Within Boltzmann equation in r2SCAN, Gd2 O7 Si2 in P2_1/c (remark: without scattering by spins) is found to have a lowest directional κ_L at room temperature (r2SCAN) of 2.30 W/mK.